First-principles data

crystal	method	remark	thermochemical threshold energy at 0 K [eV]
gas-phase dissociative ionization e⁻ + W(OMe) → W⁺ + OCH3 + 2 e⁻	r²SCAN-D4//ωB97X-D3(BJ)	not checked against measurements; a ground state's spin is unsure	11.41